Calculated properties

rVV10 run on ZrTiSn2S8 [P2/m, #10], Sb_S (next to 2 Sn and 1 Zr), substitution level 1/16 finished: substitution energy E_sub = 0.8 eV
DD-PBE0 run on AgH4WNS4 [I-4, #82], As_N, substitution level 1/4 finished: calculated largest eigenvalue gap in the neighborhood of the Fermi level = 2.827 eV, calculated occupied-unoccupied gap = 2.827 eV
LDA run on Zr3TaSe8, atomically thin sheet finished: work function Φ = 5.3 eV
HSE06 run on YScCu [I4mm, #107], neutral Y_Cu, calculated in a cell of 27 atoms finished: electronic DOS in a window of about ±0.4 eV centered on the Fermi energy = 0.761 states/eV per atom